First-principles data

We ran r2SCAN+rVV10 on a substrate-free Hf₀.₅Zr₀.₅O₂ film 6 cation layers thick, cut parallel to the (110) plane of the tetragonal P42/nmc crystal (indexed on a 3.6 × 3.6 × 5.2 Å cell, Hf and Zr in alternate planes, 2×1 cell, bare, held to its symmetry) (remark: the same calculation in HSE06 missed its lab check; keeps its phase only while its symmetry is held; the k-mesh can miss a band edge) and found that its ionization energy from the bulk VBM averaged over both surfaces is 8.17 eV.
We ran one-shot HSE06 on r2SCAN+rVV10 orbitals and geometries on a free-standing (111) film of 5 cation layers cut from monoclinic (P21/c) ZrO2 (with 3 H2O taken up on each face per 49 Å² cell) (remark: this method missed its lab check; sensitive to the arrangement of H; the k-mesh can miss a band edge) and found that its ionization energy from the bulk VBM averaged over both surfaces is 7.47 eV.
When a free-standing HfO₂ slab (parent phase: antipolar orthorhombic Pbca, orientation: (211), cation layers: 5) (indexed on a 10.0 × 5.2 × 5.0 Å cell, at -1.5% biaxial strain, bare) is calculated with one-shot HSE06 on r2SCAN+rVV10 orbitals and geometries (remark: not checked against measurements; the k-mesh can miss a band edge), the two-surface average ionization energy (IE) is 7.92 eV, the electron affinity E_vac − EC (avg. of both sides) is 2.36 eV and the computed band gap Eg (counting any surface states) is 5.6 eV.